{"formula": "Na4MgTe2Cl2", "sg": "I4/mmm", "xc": "LDA", "electron effective mass m* [mₑ]": 0.33}
{"formula": "ordered GaTe0.5Se0.5", "sg": "P-3m1", "case": "two-dimensional structure, N = 3 layers", "xc": "PBE+D3(BJ)", "electron effective mass m* [mₑ]": 0.13}